Computed values

1. Ti_2 on F-terminated TiN(111), F filling every site of the next N layer, lowest form found, including any reaction with the surface: GGA-PBEsol (remark: the same calculation in r2SCAN+rVV10 missed its lab check; it reacts with the surface, and a lower structure may well be missing; an idealized termination) energy released per atom when isolated adatoms aggregate into the cluster (positive if exothermic) 0.72 eV, E_form per atom (vs. bulk metal) 1.72 eV, E_b = (E_slab + n E_atom − E_cluster/slab)/n 4.10 eV